rubidium magnesium nickel fluoride Rb3MgNi2F9 (P-3m1) by r2SCAN+U => E_hull 1 meV/atom, ρ 4.67 g/cm^3
Ba2RhIr3Sn4 intermetallic (P-4m2) by r2SCAN => stiffness matrix element C11 135 GPa, stiffness matrix element C12 77.2 GPa, stiffness matrix element C13 90.5 GPa, stiffness matrix element C33 129 GPa, stiffness matrix element C44 37.9 GPa, stiffness matrix element C66 23.4 GPa